DFT results

SiCoGe in Pnma, -2% uniaxial strain along [010] by N12 → volume per atom 13.3 Å³/atom
magnesium yttrium selenide (MgY2Se4) in Aem2 by GGA-PBEsol → theoretical bandgap energy 2.05 eV
ScTaCoSi2 in C2/m, at 8 GPa by GGA-PBEsol → volume per atom 13.9 Å³/atom
ordered Rb0.5K2Li0.5As in R-3m by r²SCAN0 → theoretical smallest direct gap 2.118 eV
As1 Br1 Te1 in C2/m by r²SCAN+D3(BJ) → electron effective mass 0.25 m0
ordered Ba0.5Sr0.5Al2S4 in C222, +2% (100) biaxial strain by GGA-PBEsol → theoretical bandgap energy 3.77 eV
hafnium tantalum nitride (Hf3Ta2N5) in C2/m, +3.6% (001) biaxial strain by r2SCAN meta-GGA → maximum distance from Ta to its first-shell neighbors 2.398 Å, lattice strain perpendicular to the (001) planes -2.181 %
gold gallium selenide (AuGaSe2) in P-4m2, same cell size and shape as AgGaSe2 by HSE06 hybrid DFT → theoretical bandgap energy 0.00 eV
ScTi3Bi2P2 in P3m1 by GGA-PBEsol → formation energy -0.90 eV/atom
ordered Cs2.5K0.5Bi in P-6m2 by GGA-PBEsol → volume per atom 53.5 Å³/atom
nickel sodium copper oxide (NiNa2CuO4) in P2/m by GGA-PBEsol (remark: doubtful: two programs disagree under PBEsol) → density of states N(E) averaged over approximately E_F ± 0.2 eV 0.508 states/eV per atom, DOS spin polarization near E_F -1.12 %, largest local magnetic moment (spin contribution) 0.739 μ_B
Ag-Sn-Pb compound Ag2Sn3Pb in Pn-3m, same cell size and shape as Cu2Sn3Pb by GGA-PBEsol (remark: doubtful) → density of states N(E) averaged over approximately E_F ± 0.4 eV 0.520 states/eV per atom